Relaxed structures from a DFT study of OH on S's site in free-standing monolayer PdS2 (pentagonal)

They can include metastable forms and reference structures, such as a clean host or a free molecule. Learned potentials proposed many of the starting structures, and made any amorphous part.

A slab (HOPd24S47, charge -2, net moment 1 μB), relaxed in r2SCAN+rVV10:
73
Lattice="16.2222 11.0517 0 -16.2222 11.0517 0 0 0 17" pbc="T T F"
S -11.692 12.382 7.501
S -8.088 9.512 7.849
S -13.583 9.554 7.811
S 2.672 4.01 7.949
S -6.454 12.303 7.894
S -8.096 15.085 7.944
S -6.53 6.735 7.998
S 13.353 9.526 8.039
S 4.223 17.819 7.971
S -1.211 1.148 8.112
S -2.746 3.95 8.115
S -1.126 6.721 8.11
S 4.288 6.773 8.091
S 9.681 6.775 8.097
S -2.707 9.505 8.064
S -1.105 12.283 8.127
S 2.669 15.04 8.13
S 8.074 15.027 8.082
S -2.723 15.057 8.067
S -1.164 17.84 8.09
S 2.675 9.522 8.169
S 8.051 9.531 8.163
S 4.264 12.285 8.185
S 9.654 12.268 8.175
Pd -13.856 11.748 8.34
Pd -11.402 8.948 8.433
Pd 4.889 3.402 8.474
Pd -8.617 11.675 8.462
Pd -8.696 6.158 8.621
Pd -5.976 8.9 8.604
Pd -5.969 14.439 8.639
Pd -0.672 19.997 8.589
Pd -0.572 3.309 8.701
Pd -3.283 6.121 8.728
Pd 2.144 6.128 8.696
Pd 7.536 6.146 8.708
Pd -3.264 11.66 8.697
Pd -3.303 17.2 8.741
Pd 2.084 17.232 8.69
Pd -0.569 8.881 8.765
Pd 4.824 8.911 8.805
Pd 10.194 8.906 8.808
Pd 2.116 11.674 8.82
Pd 7.506 11.681 8.825
Pd 12.874 11.669 8.786
Pd 10.215 14.431 8.768
Pd -0.571 14.456 8.765
Pd 4.826 14.458 8.76
S -10.816 11.139 8.918
H -15.592 11.283 8.973
S -9.256 8.343 9.138
O 15.816 11.071 9.088
S 1.616 2.653 9.194
S -5.439 11.063 9.247
S -9.217 13.809 9.165
S 1.552 19.447 9.167
S 0.015 5.452 9.331
S 5.386 5.497 9.337
S -3.852 8.291 9.33
S -3.841 13.818 9.331
S 5.368 16.65 9.288
S -3.862 2.776 9.443
S -5.451 5.546 9.351
S 1.571 8.264 9.427
S 6.964 8.269 9.438
S -0.037 11.042 9.425
S 1.573 13.841 9.443
S 6.971 13.854 9.428
S -5.455 16.573 9.38
S -0.049 16.643 9.38
S -3.868 19.35 9.398
S 5.364 11.064 9.487
S 10.738 11.059 9.499

A slab (HOPd24S47, charge -2, net moment 1 μB), relaxed in r2SCAN+rVV10:
73
Lattice="16.2222 11.0517 0 -16.2222 11.0517 0 0 0 17" pbc="T T F"
S -1.237 1.228 7.428
S 13.335 9.534 7.495
O 15.965 11.075 7.616
S -1.171 17.851 7.645
S -11.841 12.339 7.675
S -6.506 12.285 7.72
S -2.737 15.051 7.694
S -2.723 3.965 7.794
S -6.543 6.739 7.849
S 9.647 6.776 7.778
S -8.123 9.506 7.796
S -2.715 9.496 7.805
S -1.111 12.261 7.784
S -8.139 15.076 7.767
S -1.102 6.713 7.85
S 8.037 9.538 7.903
S -13.493 9.624 7.88
S 9.645 12.274 7.887
S 8.068 15.042 7.918
S 2.695 15.059 7.898
S 4.265 17.854 7.878
S 2.651 3.961 7.956
S 4.261 6.752 7.952
S 2.674 9.512 7.965
S 4.266 12.286 7.961
Pd -0.69 20.044 7.965
Pd 12.93 11.667 8.315
Pd -3.303 17.217 8.32
Pd -0.586 3.256 8.426
Pd -5.975 8.901 8.446
Pd -8.644 11.678 8.396
Pd -3.27 11.663 8.401
Pd -5.983 14.443 8.378
Pd -0.592 14.445 8.397
Pd 2.083 17.246 8.405
Pd 4.854 3.397 8.487
Pd -3.265 6.12 8.462
Pd -8.693 6.159 8.529
Pd 7.523 6.154 8.494
Pd -11.377 8.947 8.509
Pd -0.583 8.881 8.512
Pd 10.203 8.914 8.458
Pd 10.234 14.421 8.506
Pd 2.116 6.119 8.577
Pd 4.819 8.907 8.61
Pd 2.107 11.679 8.563
Pd 7.503 11.685 8.583
Pd 4.83 14.455 8.578
Pd -13.914 11.722 8.687
S -3.822 19.383 8.928
S 1.414 19.419 8.873
S -10.796 11.13 9.027
S -5.418 11.071 9.042
S -3.833 13.835 8.999
S -5.429 16.599 9.032
S -0.082 16.649 8.963
S -3.815 2.743 9.082
S -5.407 5.519 9.127
S -0.038 5.451 9.139
S -9.212 8.326 9.149
S -3.833 8.283 9.097
S 10.791 11.05 9.138
S -0.058 11.057 9.129
S -9.202 13.824 9.064
S 5.397 5.524 9.212
S 1.545 8.274 9.226
S 6.982 8.287 9.215
S 6.982 13.841 9.249
S 1.541 13.853 9.155
S 5.369 16.625 9.172
S 1.537 2.718 9.265
S 5.366 11.062 9.258
H -15.102 11.236 9.572

A slab (HOPd24S47, charge -2, net moment 1 μB), relaxed in r2SCAN+rVV10:
73
Lattice="16.2222 11.0517 0 -16.2222 11.0517 0 0 0 17" pbc="T T F"
S -1.404 1.416 7.393
S -2.829 4.091 7.858
S 2.644 3.946 8.046
S -1.144 6.806 8.035
S -13.512 9.4 8.129
S 13.639 9.578 8.084
S -12.022 12.241 8.126
S -6.551 6.781 8.213
S 4.256 6.751 8.153
S 9.702 6.786 8.188
S -8.136 9.512 8.233
S 2.672 9.512 8.218
S 8.106 9.527 8.242
S -2.74 9.562 8.203
S -6.531 12.305 8.228
S 9.68 12.281 8.216
S -8.127 15.043 8.178
S -1.114 12.301 8.264
S 4.273 12.269 8.326
S 2.688 15.007 8.317
S 8.057 15.042 8.264
S -2.688 15.075 8.254
S 4.299 17.748 8.292
S -1.068 17.854 8.273
Pd -0.69 3.409 8.358
Pd 12.948 11.735 8.57
H -0.376 0.335 8.721
Pd 2.09 6.1 8.727
Pd -3.288 6.185 8.709
Pd -14.127 11.548 8.652
Pd 4.776 3.346 8.763
Pd 7.538 6.142 8.815
Pd -11.37 8.871 8.849
Pd -0.595 8.911 8.809
Pd 10.291 8.943 8.809
Pd -8.701 11.678 8.824
Pd 10.245 14.449 8.786
Pd -3.236 17.246 8.844
Pd -0.464 19.966 8.843
Pd -8.68 6.149 8.925
Pd -5.974 8.93 8.866
Pd 4.823 8.886 8.861
Pd 2.119 11.649 8.939
Pd -3.275 11.702 8.882
Pd 7.545 11.666 8.92
Pd -0.565 14.443 8.94
Pd -5.967 14.464 8.853
Pd 4.842 14.409 8.98
Pd 2.149 17.168 8.951
S 1.376 2.652 9.119
S -3.78 2.825 9.233
S -0.079 5.467 9.256
O 0.236 21.861 9.252
S -5.39 5.534 9.43
S 5.369 5.5 9.399
S 1.539 8.235 9.433
S -10.868 11.054 9.416
S -9.277 13.83 9.437
S -3.75 19.432 9.383
S -3.822 8.313 9.491
S 6.989 8.279 9.497
S -5.424 11.08 9.518
S 10.88 11.086 9.457
S -3.828 13.858 9.531
S -5.397 16.629 9.472
S 1.637 19.343 9.533
S -9.217 8.318 9.563
S -0.044 11.035 9.555
S 5.399 11.019 9.563
S 1.572 13.8 9.607
S 7.012 13.817 9.596
S -0.019 16.598 9.603
S 5.409 16.567 9.605

A slab (HOPd24S47, charge +1), relaxed in HSE06:
73
Lattice="16.2796 11.0471 0 -16.2796 11.0471 0 0 0 17" pbc="T T F"
S -1.123 1.203 7.637
S -2.704 3.957 7.641
S 2.71 4.005 7.617
S -6.567 6.738 7.644
S -1.135 6.743 7.631
S 4.285 6.762 7.648
S -13.587 9.513 7.551
S -8.158 9.51 7.643
S -2.72 9.514 7.648
S 13.496 9.469 7.598
S -8.154 15.031 7.647
S 4.296 17.77 7.646
S 9.713 6.751 7.668
S 2.702 9.526 7.689
S 8.125 9.508 7.67
S -12.029 12.258 7.663
S -6.576 12.267 7.661
S -1.135 12.287 7.697
S 4.285 12.278 7.71
S 9.716 12.272 7.657
S -2.73 15.033 7.672
S 2.698 15.043 7.728
S 8.133 15.028 7.683
S -1.127 17.814 7.669
Pd -11.439 8.891 8.238
Pd -14.15 11.682 8.192
Pd -0.605 19.951 8.166
Pd -0.545 3.335 8.271
Pd 4.841 3.374 8.266
Pd -8.714 6.138 8.294
Pd -3.281 6.126 8.257
Pd 2.137 6.143 8.271
Pd 7.563 6.135 8.283
Pd -6.005 8.892 8.27
Pd -0.575 8.898 8.29
Pd 4.852 8.906 8.309
Pd 10.273 8.9 8.305
Pd 13.021 11.635 8.266
Pd -8.733 11.664 8.274
Pd -3.292 11.664 8.297
Pd 2.134 11.671 8.34
Pd 7.569 11.66 8.31
Pd -6.007 14.42 8.288
Pd -0.583 14.444 8.328
Pd 4.853 14.429 8.34
Pd 10.288 14.419 8.292
Pd -3.287 17.192 8.304
Pd 2.142 17.207 8.314
O -0.066 0.075 8.507
S 1.546 19.398 8.839
S -3.832 2.747 8.906
S 1.619 2.777 8.893
S -5.431 5.53 8.908
S -0.014 5.514 8.887
S 5.41 5.524 8.892
S -9.295 8.296 8.899
S -3.852 8.277 8.887
S 1.573 8.289 8.93
S 7.002 8.286 8.93
S -10.886 11.034 8.901
S -5.444 11.043 8.914
S 10.856 11.058 8.908
S -9.287 13.816 8.905
S -3.861 13.814 8.931
S -5.434 16.572 8.917
S 5.419 16.587 8.943
S -3.86 19.338 8.934
S -0.019 11.05 8.951
S 5.422 11.053 8.955
S 1.561 13.826 8.982
S 7.009 13.813 8.95
S -0.006 16.615 8.953
H -0.253 0.193 9.449

A slab (HOPd24S47, net moment 1 μB), relaxed in HSE06:
73
Lattice="16.2796 11.0471 0 -16.2796 11.0471 0 0 0 17" pbc="T T F"
S -1.32 1.378 7.359
S -2.789 4.054 7.635
S 2.669 3.967 7.798
S 4.267 6.744 7.83
S -6.587 6.77 7.79
S -1.153 6.783 7.752
S 9.709 6.769 7.846
S -13.567 9.454 7.794
S -8.168 9.52 7.814
S -2.736 9.544 7.812
S 2.696 9.51 7.848
S 13.623 9.532 7.808
S -12.07 12.251 7.832
S -6.588 12.293 7.833
S 9.708 12.273 7.825
S -8.166 15.04 7.83
S 8.105 15.035 7.827
S 4.302 17.765 7.841
S 8.131 9.513 7.855
S -1.141 12.299 7.857
S 4.284 12.266 7.87
S 2.704 15.021 7.872
S -2.715 15.069 7.865
S -1.106 17.848 7.907
Pd -0.648 3.384 8.207
Pd 13.009 11.71 8.314
Pd 2.106 6.123 8.428
Pd -3.306 6.176 8.371
Pd -11.423 8.88 8.444
Pd -6.015 8.92 8.433
Pd -0.59 8.916 8.437
Pd -14.176 11.596 8.388
Pd -8.744 11.672 8.442
Pd 10.269 14.44 8.404
Pd 4.804 3.361 8.455
Pd -8.719 6.143 8.462
Pd 7.554 6.14 8.465
Pd 4.844 8.894 8.476
Pd 10.295 8.923 8.463
Pd -3.298 11.69 8.46
Pd 2.13 11.66 8.494
Pd 7.566 11.662 8.484
Pd -6.012 14.444 8.465
Pd -0.575 14.445 8.504
Pd 4.854 14.414 8.501
Pd -3.27 17.228 8.49
Pd 2.157 17.175 8.504
Pd -0.502 19.955 8.476
O 0.193 21.9 8.798
S 1.459 2.706 8.944
S -3.838 2.81 8.936
S -5.44 5.545 9.023
S -0.056 5.505 8.983
S 5.397 5.513 9.074
S -9.275 8.299 9.091
S -3.864 8.313 9.059
S 1.548 8.274 9.073
S 6.996 8.288 9.105
S -10.896 11.042 9.067
S 5.417 11.042 9.118
S -5.451 11.068 9.077
S -0.025 11.057 9.107
S 10.879 11.079 9.072
S -9.312 13.815 9.072
S -3.863 13.84 9.1
S 1.571 13.811 9.134
S 7.008 13.815 9.114
S -5.428 16.6 9.09
S 5.426 16.569 9.122
S 1.616 19.33 9.12
S -3.82 19.393 9.078
S 0.006 16.593 9.154
H -0.133 0.128 9.641

A slab (HOPd24S47, net moment 1 μB), relaxed in HSE06:
73
Lattice="16.2796 11.0471 0 -16.2796 11.0471 0 0 0 17" pbc="T T F"
S -1.164 17.742 7.139
S 9.698 6.726 7.195
S 8.107 9.528 7.211
S 4.281 12.289 7.248
S -2.732 15.006 7.217
S 4.279 6.747 7.276
S -13.561 9.54 7.293
S 2.692 9.516 7.259
S 13.51 9.588 7.274
S -6.587 12.242 7.329
S -1.161 12.241 7.26
S 9.727 12.314 7.348
S -8.171 15.016 7.276
S 2.706 15.052 7.255
S 4.295 17.819 7.294
S 2.694 3.997 7.384
S -1.166 6.712 7.448
S -8.151 9.495 7.408
S -2.738 9.476 7.371
S -12.031 12.26 7.435
S 8.162 15.041 7.393
S -6.546 6.731 7.464
S -2.68 3.922 7.705
Pd 10.254 8.878 7.824
Pd -3.3 17.159 7.805
Pd -0.602 19.919 7.768
Pd 7.559 6.14 7.867
Pd 4.846 8.907 7.874
Pd -3.301 11.648 7.938
Pd -14.166 11.709 7.944
Pd 2.134 11.673 7.878
Pd 7.561 11.67 7.903
Pd -6.018 14.411 7.891
Pd -0.575 14.406 7.854
Pd 4.847 14.436 7.909
Pd 2.129 17.21 7.87
O 0.033 0.152 8.047
Pd 4.847 3.384 7.976
Pd -8.717 6.135 8.023
Pd 2.151 6.158 7.976
Pd -11.425 8.919 7.977
Pd -0.576 8.891 7.978
Pd -8.733 11.659 7.997
Pd -6.002 8.896 8.05
Pd 10.277 14.425 8.124
Pd -3.292 6.113 8.16
Pd 12.999 11.617 8.217
Pd -0.513 3.37 8.354
S -0.04 16.572 8.432
S -3.881 19.314 8.427
S -1.057 1.15 8.507
S 5.423 5.548 8.541
S 7.001 8.301 8.479
S 10.807 11.004 8.547
S -0.011 11.058 8.529
S 5.407 11.058 8.499
S -3.86 13.817 8.508
S 1.572 13.827 8.502
S -5.452 16.573 8.472
S 1.558 19.378 8.509
S 1.597 8.323 8.568
S -5.445 11.066 8.618
S -9.278 13.826 8.583
S 6.981 13.805 8.583
S 5.388 16.583 8.57
S 0.034 5.575 8.71
S -9.293 8.281 8.658
S -3.851 8.296 8.681
S -10.876 11.048 8.671
S 1.695 2.792 8.752
S -5.458 5.535 8.783
S -3.897 2.736 8.911
H -1.044 1.031 9.861

A slab (HOPd24S47, charge -1), relaxed in HSE06:
73
Lattice="16.2796 11.0471 0 -16.2796 11.0471 0 0 0 17" pbc="T T F"
S -1.414 1.424 7.481
S -2.812 4.071 7.889
S 2.663 3.937 8.112
S -6.585 6.767 8.143
S -1.145 6.787 8.068
S 13.689 9.57 8.111
S 4.273 6.732 8.156
S 9.715 6.767 8.167
S -13.539 9.409 8.153
S -8.161 9.509 8.177
S -2.736 9.546 8.163
S 2.697 9.501 8.195
S 8.14 9.512 8.201
S -12.061 12.237 8.153
S -6.579 12.291 8.185
S -1.132 12.296 8.218
S 4.287 12.255 8.237
S 9.702 12.255 8.172
S -8.156 15.032 8.168
S 2.712 15.008 8.242
S 8.095 15.03 8.172
S -2.696 15.071 8.221
S 4.311 17.752 8.226
S -1.09 17.856 8.271
Pd -0.686 3.41 8.424
Pd 12.977 11.729 8.581
Pd 2.106 6.102 8.742
Pd -3.302 6.174 8.683
Pd -14.166 11.541 8.7
Pd 10.266 14.431 8.719
H -0.344 0.334 8.752
Pd 4.801 3.346 8.784
Pd -8.711 6.135 8.828
Pd 7.56 6.132 8.793
Pd -11.402 8.866 8.815
Pd -6.006 8.917 8.788
Pd -0.59 8.91 8.774
Pd 4.846 8.879 8.817
Pd 10.312 8.925 8.78
Pd -8.735 11.664 8.789
Pd -3.29 11.691 8.814
Pd 7.566 11.654 8.84
Pd -6.001 14.445 8.808
Pd -3.254 17.237 8.82
Pd -0.452 19.962 8.848
Pd 2.134 11.648 8.855
Pd -0.564 14.44 8.868
Pd 4.86 14.401 8.872
Pd 2.166 17.16 8.882
S 1.398 2.655 9.179
S -3.83 2.822 9.209
O 0.278 21.837 9.245
S -5.421 5.525 9.343
S -0.055 5.486 9.278
S 5.399 5.502 9.4
S 1.543 8.247 9.399
S -3.857 8.31 9.409
S 7 8.275 9.438
S -10.889 11.041 9.405
S -5.441 11.065 9.428
S 10.886 11.07 9.416
S -9.311 13.808 9.406
S -3.854 13.844 9.449
S -5.418 16.607 9.414
S -3.783 19.419 9.36
S -9.254 8.292 9.47
S -0.02 11.046 9.463
S 5.418 11.023 9.478
S 1.578 13.797 9.5
S 7.017 13.807 9.472
S 0.008 16.587 9.519
S 5.438 16.553 9.5
S 1.647 19.313 9.504

A slab (HOPd24S47, charge +1), relaxed in rev-vdW-DF2:
73
Lattice="16.3053 11.1023 0 -16.3053 11.1023 0 0 0 17" pbc="T T F"
S -13.611 9.58 7.146
S 4.281 6.791 7.213
S 9.73 6.781 7.174
S 2.682 9.574 7.242
S 8.123 9.569 7.17
S 4.282 12.354 7.219
S -8.177 15.097 7.197
S -2.733 15.126 7.23
S 4.303 17.886 7.216
S 2.689 4.017 7.288
S -8.163 9.549 7.286
S -2.735 9.54 7.323
S 13.514 9.585 7.312
S -12.048 12.321 7.297
S -6.58 12.314 7.253
S -1.143 12.347 7.273
S 9.741 12.373 7.265
S 2.69 15.139 7.262
S 8.165 15.12 7.304
S -1.133 17.956 7.283
S -1.157 6.747 7.398
S -6.551 6.768 7.358
S -2.678 3.926 7.622
Pd 7.574 6.166 7.831
Pd -14.185 11.744 7.837
Pd -0.601 20.102 7.838
Pd 4.851 3.39 7.896
Pd 2.151 6.176 7.943
Pd -11.46 8.947 7.874
Pd 10.267 8.937 7.861
Pd 4.85 8.952 7.857
Pd -8.744 11.717 7.911
Pd -3.298 11.722 7.932
Pd 2.133 11.736 7.904
Pd 7.572 11.725 7.862
Pd -6.019 14.488 7.862
Pd -0.584 14.524 7.908
Pd 4.85 14.508 7.895
Pd -3.297 17.287 7.9
Pd 2.139 17.31 7.899
O 0.007 0.027 8.01
Pd -8.731 6.17 7.952
Pd -6.013 8.938 7.981
Pd -0.576 8.937 7.977
Pd -3.296 6.134 8.104
Pd 10.29 14.495 8.052
Pd 13.015 11.661 8.217
Pd -0.5 3.345 8.293
S -1.077 1.11 8.487
S 5.428 5.559 8.505
S 7.013 8.331 8.484
S 5.416 11.109 8.511
S -9.291 13.885 8.537
S -3.864 13.893 8.54
S -5.463 16.652 8.496
S 1.557 19.506 8.479
S -9.318 8.33 8.582
S 1.602 8.349 8.595
S -10.898 11.089 8.583
S -5.457 11.115 8.597
S -0.015 11.115 8.584
S 10.79 11.083 8.57
S 1.572 13.9 8.572
S 6.999 13.871 8.561
S -0.009 16.695 8.573
S 5.403 16.666 8.559
S -3.906 19.413 8.579
S 1.721 2.768 8.698
S -5.479 5.559 8.735
S 0.03 5.567 8.701
S -3.86 8.327 8.656
S -3.91 2.744 8.877
H -1.017 0.972 9.853

A slab (HOPd60S119, charge +1), relaxed in r2SCAN+rVV10:
181
Lattice="32.4444 0 0 0 27.6292 0 0 0 17" pbc="T T F"
S 9.657 1.231 7.138
S 15.085 1.233 7.081
S 13.494 3.998 7.104
S 15.093 6.758 7.131
S 13.498 9.52 7.141
S 15.093 12.276 7.142
S 13.493 15.039 7.129
S 15.087 17.798 7.098
S 13.487 20.565 7.081
S 18.91 20.559 7.099
S 9.663 23.33 7.123
S 15.084 23.329 7.059
S 20.506 23.329 7.115
S 13.486 26.099 7.066
S 18.909 26.096 7.096
S 20.511 1.238 7.161
S 8.071 4 7.182
S 18.922 3.995 7.165
S 9.672 6.761 7.164
S 20.519 6.755 7.236
S 8.078 9.529 7.209
S 18.924 9.511 7.202
S 9.67 12.284 7.187
S 20.515 12.269 7.222
S 8.072 15.049 7.219
S 18.916 15.03 7.16
S 9.665 17.804 7.164
S 20.509 17.793 7.153
S 8.066 20.572 7.182
S 24.321 20.557 7.219
S 4.257 23.327 7.243
S 2.651 26.119 7.205
S 8.062 26.104 7.154
S 24.317 26.094 7.239
S 4.219 1.222 7.332
S 4.259 6.763 7.308
S 4.259 12.291 7.323
S 24.329 15.026 7.279
S 4.254 17.817 7.322
S 25.92 17.796 7.276
S 25.918 23.332 7.271
S 25.928 1.257 7.377
S 2.664 4.002 7.378
S 24.357 3.988 7.383
S 2.671 9.526 7.356
S 24.34 9.498 7.369
S 25.922 12.262 7.36
S 31.31 12.275 7.403
S 29.727 15.044 7.374
S 2.667 15.059 7.365
S 31.322 17.832 7.392
S 2.656 20.595 7.363
S 29.726 20.591 7.363
S 31.317 23.402 7.433
S 25.938 6.734 7.46
S 31.295 6.71 7.516
S 29.727 9.49 7.454
S 29.662 26.115 7.458
Pd 12.936 0.619 7.729
S 29.774 3.9 7.744
Pd 15.639 19.956 7.726
Pd 12.937 22.722 7.721
Pd 18.347 22.716 7.728
Pd 15.636 25.482 7.709
Pd 7.518 0.625 7.83
Pd 18.348 0.615 7.755
Pd 10.231 3.38 7.78
Pd 15.642 3.379 7.752
Pd 12.943 6.145 7.772
Pd 18.352 6.14 7.82
Pd 10.238 8.91 7.814
Pd 15.646 8.906 7.794
Pd 12.943 11.671 7.793
Pd 18.352 11.665 7.828
Pd 10.235 14.437 7.821
Pd 15.643 14.432 7.779
Pd 12.94 17.196 7.763
Pd 18.35 17.19 7.774
Pd 10.23 19.961 7.782
Pd 21.048 19.952 7.791
Pd 7.526 22.73 7.825
Pd 23.753 22.712 7.849
Pd 10.224 25.485 7.757
Pd 21.044 25.479 7.787
Pd 2.105 0.643 7.907
Pd 23.753 0.61 7.909
Pd 4.827 3.379 7.933
Pd 21.054 3.378 7.863
Pd 7.537 6.15 7.853
Pd 4.836 8.913 7.943
Pd 21.056 8.903 7.907
Pd 7.535 11.677 7.88
Pd 21.054 14.427 7.856
Pd 7.531 17.204 7.871
Pd 23.758 17.188 7.882
Pd 4.822 19.974 7.938
Pd 26.457 19.953 7.922
Pd 4.815 25.489 7.858
Pd 2.141 6.149 8.039
Pd 23.762 6.133 8.01
Pd 2.126 11.677 8.013
Pd 23.759 11.66 7.964
Pd 4.829 14.444 7.957
Pd 26.465 14.427 7.978
Pd 31.87 14.438 8.036
Pd 2.121 17.214 8.019
Pd 29.167 17.205 8
Pd 31.865 19.994 8.036
Pd 29.16 22.738 8.032
Pd 2.123 22.763 7.986
Pd 26.436 25.474 7.973
Pd 31.847 25.539 7.961
O 0 0.032 8.115
Pd 26.472 8.896 8.078
Pd 31.878 8.89 8.09
Pd 29.166 11.661 8.057
Pd 26.462 3.373 8.153
Pd 29.166 6.102 8.213
Pd 29.17 0.557 8.342
S 10.795 0.003 8.401
S 16.191 0 8.368
S 12.388 2.768 8.393
S 17.781 2.759 8.418
Pd 31.947 3.325 8.391
S 10.8 5.528 8.431
S 16.193 5.525 8.423
S 12.393 8.295 8.435
S 16.195 11.059 8.447
S 12.392 13.826 8.438
S 17.786 13.823 8.449
S 10.802 16.592 8.445
S 16.195 16.59 8.407
S 17.783 19.349 8.389
S 12.389 19.355 8.394
S 10.799 22.116 8.401
S 16.193 22.112 8.358
S 21.587 22.108 8.435
S 12.384 24.876 8.365
S 17.78 24.868 8.367
S 6.999 2.774 8.505
S 7.004 8.302 8.527
S 17.784 8.289 8.468
S 10.802 11.06 8.46
S 6.996 13.831 8.544
S 21.594 16.589 8.485
S 23.18 19.345 8.492
S 6.991 19.363 8.515
S 5.397 22.133 8.537
S 6.976 24.884 8.468
S 23.17 24.86 8.488
S 5.393 27.618 8.549
S 21.582 27.624 8.467
S 31.375 1.104 8.586
S 23.172 2.746 8.588
S 5.412 5.531 8.553
S 21.584 5.523 8.557
S 23.181 8.287 8.628
S 5.404 11.064 8.581
S 21.591 11.061 8.558
S 23.186 13.822 8.562
S 5.403 16.597 8.585
S 27.006 16.59 8.605
S 28.591 19.357 8.626
S 26.993 22.102 8.585
S 1.564 24.958 8.556
S 1.607 8.311 8.692
S 27.009 11.065 8.695
S 32.432 11.058 8.691
S 1.579 13.832 8.672
S 28.605 13.827 8.663
S 32.423 16.598 8.682
S 1.572 19.373 8.677
S 32.44 22.158 8.695
S 28.553 24.854 8.706
S 26.949 27.613 8.678
S 1.717 2.758 8.772
S 0.031 5.538 8.79
S 26.987 5.534 8.826
S 28.611 8.285 8.761
S 28.558 2.733 8.988
H 31.436 0.982 9.941

A slab (HOPd24S47, net moment 1 μB), relaxed in rev-vdW-DF2:
73
Lattice="16.3053 11.1023 0 -16.3053 11.1023 0 0 0 17" pbc="T T F"
S -1.31 1.375 7.363
S -2.802 4.079 7.646
S 2.677 3.991 7.806
S -6.589 6.803 7.824
S -1.152 6.82 7.769
S 4.282 6.78 7.844
S -13.59 9.504 7.794
S -8.181 9.566 7.843
S -2.744 9.592 7.844
S 13.643 9.578 7.798
S -12.081 12.316 7.849
S 9.728 12.338 7.832
S -8.179 15.114 7.849
S 9.729 6.801 7.851
S 2.698 9.56 7.869
S 8.141 9.562 7.861
S 4.296 12.328 7.89
S -6.591 12.352 7.862
S -1.137 12.358 7.888
S -2.72 15.139 7.883
S 2.705 15.096 7.895
S 8.118 15.113 7.85
S -1.101 17.929 7.908
S 4.317 17.851 7.854
Pd -0.648 3.391 8.224
Pd 13.041 11.764 8.342
Pd -3.308 6.202 8.425
Pd -14.194 11.659 8.404
Pd 4.814 3.375 8.5
Pd 2.113 6.15 8.465
Pd -8.73 6.171 8.515
Pd 7.569 6.167 8.503
Pd -11.441 8.921 8.483
Pd 4.855 8.935 8.519
Pd -6.021 8.96 8.494
Pd -0.589 8.956 8.488
Pd 10.313 8.963 8.487
Pd -8.756 11.725 8.493
Pd -3.301 11.744 8.519
Pd 2.136 11.714 8.546
Pd 7.581 11.717 8.522
Pd -6.019 14.512 8.512
Pd 4.864 14.483 8.548
Pd 10.289 14.507 8.452
Pd -3.272 17.308 8.521
Pd 2.163 17.259 8.544
Pd -0.509 20.044 8.49
Pd -0.573 14.513 8.553
O 0.179 22.011 8.807
S 1.461 2.711 8.994
S -3.831 2.814 9
S -0.057 5.518 9.036
S 5.405 5.536 9.142
S -5.447 5.562 9.108
S -3.863 8.345 9.145
S 1.557 8.304 9.145
S -10.915 11.088 9.14
S 10.901 11.125 9.121
S -9.321 13.877 9.147
S -3.821 19.483 9.124
S -9.288 8.333 9.168
S 7.015 8.322 9.168
S -5.461 11.116 9.163
S -0.025 11.102 9.189
S 5.427 11.09 9.188
S -3.863 13.903 9.178
S 1.58 13.873 9.212
S 7.027 13.875 9.185
S 5.43 16.646 9.194
S -5.438 16.678 9.151
S 0.004 16.67 9.221
S 1.619 19.427 9.169
H -0.19 0.162 9.637
